{"compound": "subsurface interstitial O under the Pd(111) surface", "system": "1.7 O atoms/nm², most stable site 2.15 to 4.3 Å deep", "method": "RPBE on rescaled rev-vdW-DF2 geometries", "remark": "the same calculation in rev-vdW-DF2 missed its lab check on pure metals", "absorption energy (O taken from gaseous H2O minus H2, negative if exothermic) [eV]": 3.26, "energy relative to O on the surface [eV]": 1.98}
{"compound": "interstitial F atom in the subsurface layers of the Al/Sc-terminated Al₃Sc(111) slab", "system": "1.1 F atoms/nm², most stable site 2.15 to 4.3 Å deep", "method": "r2SCAN+rVV10 on rescaled rev-vdW-DF2 geometries", "remark": "the same calculation in rev-vdW-DF2 missed its lab check on pure metals", "absorption energy (F taken from gaseous HF minus ½ H2, negative if exothermic) [eV]": 0.38, "energy relative to F on the surface [eV]": 2.31}
{"compound": "interstitial O in the subsurface of Al-terminated RuAl(100)", "system": "1.4 O atoms/nm², most stable site up to 2.15 Å deep", "method": "RPBE on rescaled rev-vdW-DF2 geometries", "remark": "the same calculation in rev-vdW-DF2 missed its lab check on pure metals", "absorption energy (O taken from gaseous H2O minus H2, negative if exothermic) [eV]": 3.04, "energy relative to O on the surface [eV]": 3.91}
{"compound": "subsurface interstitial F under the stepped Mo(321) surface", "system": "1.8 F atoms/nm², most stable site 2.15 to 4.3 Å deep", "method": "r2SCAN+rVV10 on rescaled rev-vdW-DF2 geometries", "remark": "the same calculation in rev-vdW-DF2 missed its lab check on pure metals", "absorption energy (F taken from gaseous HF minus ½ H2, negative if exothermic) [eV]": 3.95, "energy relative to F on the surface [eV]": 6.13}
{"compound": "subsurface nitrogen occupying an interstitial position in Ru(101̄0)", "system": "1.4 N atoms/nm², most stable site up to 2.15 Å deep", "method": "BEEF-vdW on rescaled rev-vdW-DF2 geometries", "remark": "the same calculation in rev-vdW-DF2 missed its lab check on pure metals", "absorption energy (N taken from gaseous NH3 minus 3/2 H2, negative if exothermic) [eV]": 1.85, "energy relative to N on the surface [eV]": 1.56}